Calculated properties

GGA-PBEsol run on Ga2O3 (space group No. 12) finished: average first-shell bond length around the Ga site = 2.139 Å
r²SCAN run on Ga4PN2Sb (space group Pm) finished: average first-shell bond length around the Ga site = 2.022 Å